r2SCAN on HSE06 geometries predicts that the Cu(i)–N(O) pair in sapphire (Al2O3) (+2 charge state, S = 1, near-C1 symmetry) has a net spin on all the Al atoms of 0.01 electrons, a net spin on all the Cu atoms of 0.87 electrons, a net spin on all the N atoms of 0.39 electrons and a net spin on all the O atoms of 0.73 electrons.